| Formula | Space group | Case | Theory | Calculated band gap [eV] | experiment |
|---|---|---|---|---|---|
| GaP | R-3m | -1.5% biaxial strain in the (0001) plane | HSE06@PBE | 1.3 | unstrained GaP (cubic, F-43m): band gap = 2.26 eV (300 K) |
| Ga2LuPt | P4/mmm | - | DFT-PBEsol | 0.0 | - |
| Mo3Se2Te6W | P3m1 | (0001) plane strained biaxially by +3% | HSE06@PBE | 0.7 | - |
| O2Ti | P3221 | uniaxial ε_[1-100] = +1.6%, ε⊥ = 0 | DFT-HSE06 | 5.0 | unstrained O2Ti (phase not stated): band gap = 3.2 eV (bulk) |
| O5Ta2 | I4/mmm | - | HSE06@PBE | 3.5 | O5Ta2 (phase not stated): band gap = 3.9 eV |
| Li2TaNbO6 | R3 | +3% biaxial strain in the (0001) plane | GLLB-SC | 6.6 | - |
| N4Nb3Zr | R-3m | at a pressure of 4 GPa | DFT-PBEsol | 0.0 | - |
| AuHO2 | - | nanosheet, uniaxially strained by +1.5% along a shortest lattice vector | DFT-PBEsol | 1.2 | - |
| Si2GeO6 | C2 | - | GW (G₀W₀@PBE) | 7.9 | - |
| BaSrMn2O5 | Pmc21 | spins alternating (010) planes | DFT-HSE06 | 2.2 | - |
| tetragonal rutile O2Sn | - | - | DFT-PBE | 1.0 | band gap = 3.5 eV (n-type electrode) |
| BiPb | P4/mmm | (110) biaxial strain, ε∥ = -3%, ε⊥ = 0 | DFT-PBEsol | 0.0 | - |